First-principles data

Formula  Space group  System  Method  Remark  Solution energy at the highest saddle (against bulk Cr) [eV]
Nb  Im-3m  Cr migration by the interstitial mechanism  DFT (r2SCAN)  not checked against measurements  3.31